[transition-state theory with Eckart tunneling on r2SCAN-D4//ωB97X-D3(BJ)] protolysis reaction ScBr3(g) + CH3C(O)OH(g) → Sc(CH3C(O)O)Br2(g) + HBr(g) (remark: the same calculation in ωB97M-V missed its lab check on rates; in ωB97M-V at 300 °C it's limited by collisions, so only an upper bound; overstated, as the saddle lies below the reactants): log10 rate constant (cm3 molecule-1 s-1, 100 °C, high-P limit) = -9.5, log10 rate constant (cm3 molecule-1 s-1, 200 °C, high-P limit) = -9.5, log10 rate constant (cm3 molecule-1 s-1, 300 °C, high-P limit) = -9.4, log10 rate constant (cm3 molecule-1 s-1, 400 °C, high-P limit) = -9.4
[r2SCAN] planar-constrained hexagonal h-GaN with 16.7% of the cations replaced by Be and 16.7% by Zr, stress-free, one quasi-random Ga32Be8Zr8N48 cell (remark: not checked against measurements): a = 3.298 Å, lattice constant c = 4.819 Å
[RPBE on rescaled rev-vdW-DF2 geometries] I in place of one Ni atom 5.2 Å below the ferromagnetic Ni(100) surface (remark: the same calculation in rev-vdW-DF2 missed its lab check on pure metals): formation energy of substitutional I on the Ni site, with μ_I from gas-phase HI − ½ H2 and μ_Ni from ferromagnetic bulk Ni = 2.67 eV
[r2SCAN-D4//ωB97X-D3(BJ)] gas-phase insertion MoCp2Cl2 + SiF2 → Mo(SiClF2)Cp2Cl (remark: the same calculation in ωB97M-V missed its lab check on activation energies; spin-contaminated): ΔH‡ (298 K, singlet path, vs. separated reactants) = 3.8 kJ mol⁻¹
[r2SCAN with half a core hole] a-Ga-Zn-O (cation ratio Ga:Zn = 1:1), O atom (neighbours Ga at 1.82 Å (which has 4 O), Zn at 1.89 Å (4 O), Zn at 1.96 Å (4 O)), defect-free, quenched sample 4, 1 eV broadening, energy scale calibrated to ZnO's measured peak (remark: not checked against measurements; a learned potential made the glass): oxygen K-edge photoabsorption cross section at peak 1 of 2 = 1.26 Mb, O K-edge XAS intensity at the top of peak 2 of 2 (as a cross section) = 0.55 Mb
[HSE06] HfZrO4 [Cmmm], Ta on Hf's site (remark: spin-orbit coupling matters here, and is left out; less sure for a partly filled d or f shell; a charge may not be stable; the carriers may be the host's own; the host's gap may be too narrow; this method missed its lab check): (0/3−) defect level below the bottom of the conduction band = 0.22 eV
[r2SCAN] an extra Ge atom in amorphous SiOₓ with x = 1.5, charge +2, Fermi level at mid-gap, mean over cells' lowest sites (remark: not checked against measurements; the glass is a bond-switching model): dissolution energy relative to bulk Ge = 5.27 eV, incorporation energy relative to an isolated Ge atom = 1.39 eV
[RPBE ΔSCF on r2SCAN+rVV10 geometries] bare cubic TaN(100), distorted, surface Ta atom (bonded to 5 N, and to N of the adsorbate; 0.6 Å below the adsorbate-free surface's top heavy atom) beside intact adsorbed pyrrole, coverage 0.65 per nm² (remark: its lab check passed, but had no case like this; the thin slab distorts; the surface is metastable, as it has a lower form; the slab is probably too thin, so it may be 0.4 eV off; its calibration, in a metal, may not carry over): binding energy of the Ta 4f7/2 photoemission line (zero at the Fermi level, calibrated using one measured line) = 23.73 eV
[DD-r2SCAN] HfO2 [Pca21], F on O's site next to Sr on Hf's site, in its lowest form at each charge (remark: not checked against measurements): relaxation volume for q = -3, E_F at the VBM = 16.3 Å3, relaxation volume in charge state -3 with the Fermi level at the conduction band minimum = 10.8 Å3, gradient of formation energy against tensile biaxial strain, (001) plane, charge -3, p-type limit (E_F at VBM) = -234 meV/%, rate of change of formation energy with axial tensile strain, stress applied along [100] only, charge -3, electron chemical potential at the valence band maximum = -28 meV/%
[rev-vdW-DF2] bare Pd(111), ordered monolayer of the thiol C12H26S (R-SH → RS* + ½ H2, R = dodecyl) (remark: this kind of calculation missed its lab check; r2SCAN+rVV10's magnetism here may be an artefact): surface density that minimises the energy per adsorbed molecule (3.81, 4.36 and 5.09 compared) = 3.81 molecules/nm²
[PBEsol ΔSCF on r2SCAN+rVV10 geometries] α-cristobalite SiO2(101) surface with 4.9 OCH3 groups per nm², Cl atom (in CH3AlCl; bonded to Al) of reacted AlMe2Cl (split into CH3AlCl (on O) and C2H6 (with CH3 from the slab, with no bond to the surface)), coverage 0.61 per nm² (remark: its lab check passed, but had no case like this; other products may be lower): Cl 2p3/2 core ionization energy (relative to the vacuum level of the surface with no adsorbate, calibrated using one experimental peak) = 203.33 eV
[r2SCAN molecular dynamics] BN [F-43m, No. 216], N primary knock-on atom (PKA), bonded to 4 B, 184-atom cell at 0 K, kicked along [0.32 -0.48 1], 26° from pointing at a bonded neighbour, on a line that passes 0.6 Å from the N atom 4.4 Å ahead (remark: not checked against measurements; from the kinematics of one head-on collision with a free atom): lowest Xe ion impact energy that can deliver the threshold recoil for any residual damage = 154 eV, minimum electron kinetic energy to reach the recoil threshold for any residual lattice damage = 271 keV
[PBEsol ΔSCF on r2SCAN geometries] monoclinic ZrO2 [P21/c], Ca on Zr's site next to Ti on Zr's site, charge -2, atom: Ti with 7 O at 1.79 to 2.66 Å, part of the defect (remark: such values missed their lab check, which had only other elements): Ti 2p XPS chemical shift vs. Ti on the Zr site (q = 0) = -0.51 eV
[TASK] an As vacancy near the interface of HfO2 on GaAs(110), 7.1 Å into the GaAs from interface 1, the upper (110) face of GaAs against HfO2, at a site bonded to 4 Ga (remark: one site in one model; the defect moves or rebonds away from this site; the same calculation in HSE06 missed its lab check): effective U for charge state -1 = 0.57 eV, effective U for charge state -2 = -0.55 eV
[r2SCAN+rVV10] hexagonal La2O3(0001), initially bare, with 1.7 O per nm² each replaced by 2 Cl, 1.20 nm² cell (remark: from a provisional projection): initial mean ICOHP of intact La–O backbonds, surface La later bonded to 1 added Cl = -3.08 eV, final-state average ICOHP of the unbroken back bonds to O of surface La atoms having 1 added Cl neighbours = -3.41 eV
[vdW-DF2] CCTBA on a clean Cu(111) surface, coverage 0.67 per nm², intact (remark: partly dissociated, with a bond stretched by over 18%): d_min(Co_ads-Cu_surf) = 2.59 Å